DFT results

1. Mn at a Σ = 13 (431)[1̄11] symmetric tilt GB in face-centred cubic Cu, one Cu atom replaced by solute per 0.98 nm² of GB, 1.6 Å from the boundary plane: r²SCAN (remark: this method missed its lab check) E_seg relative to a substitutional site in bulk Cu (negative if bound) -0.25 eV